DFT results

Ta6RhPt5 (Immm, no. 71), neutral antisite Rh on the Ta sublattice (Rh_Ta) (next to 6 Pt, 2 Rh and 4 Ta), 36-site supercell | HSE06 | density of states within about 0.4 eV of the Fermi level 0.450 states/eV per atom
Mg2ZrPt3 (P4/mmm, no. 123) | PBEsol | density of states within about 0.4 eV of the Fermi level 0.472 states/eV per atom
Hf2Ta3Nb3C8 (C2/m, no. 12), substitutional N on the C site (N_C) (next to 1 Hf, 2 Nb and 3 Ta), 12.5% N doping | optB86b-vdW | density of states within about 0.4 eV of the Fermi level 0.297 states/eV per atom
CaNi2Zn3 (P6/mmm, no. 191), substitutional Cu on the Ni site (Cu_Ni), 1-in-12 replacement | LDA | density of states within about 0.4 eV of the Fermi level 0.472 states/eV per atom
ThOs2 (Fd-3m), Y substituting for Th, 12.5% Y | r2SCAN | density of states within about 0.4 eV of the Fermi level 0.877 states/eV per atom
YCu2As2 (P-3m1, no. 164), neutral Y vacancy (V_Y), 30-site supercell | MVS | density of states within about 0.4 eV of the Fermi level 0.529 states/eV per atom
MnPdNiAu (I-4m2, no. 119), substitutional Ag on the Ni site (Ag_Ni), 1-in-8 replacement | vdW-DF2 | density of states within about 0.4 eV of the Fermi level 0.799 states/eV per atom | spin polarisation near the Fermi level 2.25 % | largest spin moment on one atom 3.905 μB
L12 CrPt3 (Pm-3m, no. 221), substitutional Al on the Cr site (Al_Cr), 1-in-8 replacement | PBEsol | density of states within about 0.4 eV of the Fermi level 1.050 states/eV per atom | spin polarisation near the Fermi level 57.68 % | net spin moment of the cell 18.41 μB | largest spin moment on one atom 2.711 μB
HfZr4C5 (C2/m) | HSE06 | density of states within about 0.4 eV of the Fermi level 0.108 states/eV per atom
L21 CeCu2In, neutral In vacancy (V_In), 32-site supercell | PBEsol | density of states within about 0.4 eV of the Fermi level 2.277 states/eV per atom | spin polarisation near the Fermi level 24.19 % | largest spin moment on one atom 0.318 μB
Sc4Rh8Zn2InGe (C2/m, no. 12) | r2SCAN | density of states within about 0.4 eV of the Fermi level 0.244 states/eV per atom | energy of mixing from Sc2Rh4ZnIn and Sc2Rh4ZnGe in the R-3m structure -2.950 meV/atom
NbIrCo4 (F-43m), neutral C interstitial, 24-atom cell | HSE06 (remark: doubtful: the run may have ended in a false, metastable or unconverged electronic or spin state) | density of states within about 0.4 eV of the Fermi level 0.355 states/eV per atom | spin polarisation near the Fermi level -36.74 % | net spin moment of the cell 31.28 μB | largest spin moment on one atom 2.210 μB
SrLaRu2Si2 (P4mm), neutral Ru vacancy, 24-atom cell | SG4 | density of states within about 0.4 eV of the Fermi level 0.667 states/eV per atom
NiCuSn6 (R-3, no. 148), substitutional Co on the Ni site (Co_Ni), 1-in-4 replacement | HSE06 | density of states within about 0.4 eV of the Fermi level 0.378 states/eV per atom
Zr2Pd2Ag2InAl (P-4m2), neutral Ag vacancy, 32-atom cell | PBEsol | density of states within about 0.4 eV of the Fermi level 0.474 states/eV per atom
Ba2MgAg3Zn4 (C222, no. 21) | SOGGA | density of states within about 0.4 eV of the Fermi level 0.565 states/eV per atom
Cu2PbTe3 (Cm) | AM05 | density of states within about 0.4 eV of the Fermi level 0.529 states/eV per atom
Ag4GeSb3Te8 (R-3m, no. 166) | r2SCAN+SOC | density of states within about 0.4 eV of the Fermi level 0.289 states/eV per atom
CuAgRhI6 (R3) | HSE06+D3(BJ) | density of states within about 0.4 eV of the Fermi level 0.720 states/eV per atom
Au5GaSn4 (P1), neutral Sn-on-Au antisite (site 5 of 5), 30-atom cell | r2SCAN+rVV10 | density of states within about 0.4 eV of the Fermi level 0.375 states/eV per atom
Hf2Nb2CN3 (P2/m, no. 10) | r2SCAN+SOC | density of states within about 0.4 eV of the Fermi level 0.362 states/eV per atom
LaRh3B (Pm-3m) | rSCAN | density of states within about 0.4 eV of the Fermi level 0.580 states/eV per atom
Mn3Pd4Zn (I4/mmm, no. 139), neutral Pd vacancy (V_Pd), 32-site supercell | PBEsol | density of states within about 0.4 eV of the Fermi level 0.406 states/eV per atom | net spin moment of the cell 0.024 μB | largest spin moment on one atom 3.918 μB
Nb2Mn3Ge (P63/mmc) | LDA | density of states within about 0.4 eV of the Fermi level 1.180 states/eV per atom | spin polarisation near the Fermi level 37.67 % | largest spin moment on one atom 0.861 μB